Calculated properties

DFT (r2SCAN) run on wurtzite AlN, v(N)-B(Al) pair, charge +1, Cs symmetry, local vibrational mode: the highest of 2 (remark: may lie within the host's longitudinal optical band) finished: isotopic shift Δν in the harmonic approximation (¹⁰B relative to ¹¹B at the B atom of the defect) = 27.6 cm⁻¹, harmonic wavenumber shift Δν for ¹⁵N-for-¹⁴N substitution at one nitrogen atom 1.53 Å from the defect's boron = -4.0 cm⁻¹
DFT (r2SCAN) run on zinc-blende GaAs (space group F-43m), Si(Ga)-As(Ga) pair, charge +1, Cs symmetry, local vibrational mode: the 3rd highest of 3 (remark: the cell may be too small) finished: Δω_harm (²⁸Si→³⁰Si at defect Si) = -10.0 cm⁻¹